Computed values

r²SCAN+rVV10 predicts that N at the coherent Cu(111)/bilayer h-BN interface (1 solute per 0.66 nm², 1:1 surface unit cell match, twist angle 0°, BN strain 0.7% and 0.7%) (remark: the same calculation in r2SCAN missed its lab check; an idealized interface, with no sites tried inside the BN) has a Rice-Wang ΔW_sep per solute, solute retained on the cleaved Cu surface (< 0 embrittling) of 0.12 eV and a ΔW_sep per unit area, solute staying with the Cu slab on separation of 0.03 J m⁻².

DFT-r2SCAN gives P at the Σ3 symmetric tilt boundary with (112) boundary plane and [1-10] tilt axis in fcc Rh (Γ = 1/0.71 atoms/nm²) (remark: only its sign was checked against measurements) a Rice-Wang change in work of separation per solute atom, solute left in its as-cleaved position (negative if embrittling) of -1.11 eV and an areal change in separation energy caused by the solute, with no solute rearrangement to other sites on the fracture surface of -0.25 J m⁻².

DFT-PBEsol gives B at the Σ11 (113)[1-10] symmetric tilt grain boundary in bcc Mo (one solute atom per 0.99 nm²) (remark: only its sign in r2SCAN was checked against measurements) a Rice-Wang change in work of separation per solute atom, solute left in its as-cleaved position (negative if embrittling) of 0.90 eV.

DFT-r2SCAN predicts that Mn at the Σ13 (431) symmetric tilt grain boundary about [-111] in fcc Cu (Γ = 1/0.98 atoms/nm²) (remark: only its sign was checked against measurements) has a Rice-Wang change in work of separation per solute atom, solute left in its as-cleaved position (negative if embrittling) of 0.24 eV and an areal change in separation energy caused by the solute, with no solute rearrangement to other sites on the fracture surface of 0.04 J m⁻².

RPBE predicts that phosphorus at the coincidence-lattice interface of copper (111) with the tantalum-terminated (0001) face of WC-type TaN (1 solute per 0.66 nm², 4:3 surface unit cell match, twist angle 30°, TaN strain -0.6% and -0.6%) (remark: the same calculation in r2SCAN missed its lab check; an idealized interface, with no sites tried inside the TaN; the conductor would break within itself first) has a Δ(2γ_int) per solute atom in the Rice-Wang model, solute on the TaN fracture surface (negative = embrittling) of -1.93 eV.

RPBE predicts that P substituting for Co at the coincidence interface of Si-terminated CoSi2(111) with Si-terminated 3C-SiC(111) (1 solute per 1.10 nm², 9:13 surface unit cell match, twist angle 13.9°, SiC strain 1.5% and 1.5%) (remark: the same calculation in r2SCAN missed its lab check; an idealized interface, with no sites tried inside the SiC) has a Δ(2γ_int) per solute atom in the Rice-Wang model, solute on the CoSi2 fracture surface (negative = embrittling) of -1.28 eV.

RPBE gives interstitial N at the coincidence interface of tetragonal MoSi2(110) with Ti(0001) (one solute atom per 0.71 nm², matched at 4:9 surface cells, rotated by 0.1°, Ti strained by 2.8% and 2.5%) (remark: the same calculation in r2SCAN missed its lab check; an idealized interface, with no sites tried inside the Ti; the conductor would break within itself first) a Rice-Wang ΔW_sep per solute, solute retained on the cleaved Ti surface (< 0 embrittling) of -0.75 eV.

DFT-PBEsol gives interstitial F at the coincidence interface of tetragonal MoSi2(110) with β-Si3N4(0001) (1 solute per 0.53 nm², 3:1 surface unit cell match, twist angle 29.9°, Si3N4 strain 3.1% and 2.8%) (remark: the same calculation in r2SCAN missed its lab check; an idealized interface, with no sites tried inside the Si3N4; the fracture surfaces are metastable) a Δ(2γ_int) per solute atom in the Rice-Wang model, solute on the MoSi2 fracture surface (negative = embrittling) of -1.45 eV.